DFT results

At the r²SCAN+rVV10 level, the Cs<sub>2</sub>NdIO<sub>6</sub>(100) surface [Fm-3m] (remark: 4f levels left out) shows a VBM depth below vacuum of 4.2 eV.